First-principles data

When Dy2S3 (space group Pnma) is calculated with r²SCAN, the E(VB) − E(VB−1) is 0.23 eV.
We ran HSE on rhombohedral Cu₂MnCr₃O₈ (copper manganese chromium oxide) (space group #166) and found that its calculated electronic band gap is 0.0 eV.
We ran r²SCAN on monoclinic RbIrO₄ (rubidium iridium oxide) (space group #15) and found that its mean atoms-in-molecules (AIM) charge on Rb is 0.91 e, its mean atoms-in-molecules (AIM) charge on Ir is 2.37 e and its mean atoms-in-molecules (AIM) charge on O is -0.82 e.
When rhombohedral B₆Ba₂CoO₁₂ (space group #148) is calculated with r2SCAN+U, the total magnetic moment per atom is 0.1 Bohr magnetons per atom.